{"formula": "PdNi2AuIn2", "sg": "Cmmm", "xc": "TPSS", "electronic DOS in a window of about ±0.2 eV centered on the Fermi energy [states/eV per atom]": 0.622}
{"formula": "Sc3Ti2N4", "sg": "R-3m", "xc": "PET-OMAD-S (machine-learned potential)", "remark": "without LO-TO splitting", "highest Γ-point phonon frequency [1/cm]": 614}